First-principles data

Calculations on N$_2$ adsorbed on Al-terminated D023-ZrAl$_3$(110) with detailed balance with unit sticking on optB88-vdW//rev-vdW-DF2 (remark: the same calculation in rev-vdW-DF2 missed its lab check on binding energies) yield a lg(k$_{des}$/s⁻¹) at T = 200 °C of 8.5, a lg(k$_{des}$/s⁻¹) at T = 300 °C of 10.0 and a lg(k$_{des}$/s⁻¹) at T = 400 °C of 10.9.